Simulation summary

Q: What does PBEsol give for Zn-site Al (next to 12 Zn) in TaZn₇ in #225 (1 out of 28)?
A: The substitution energy is -0.09 eV.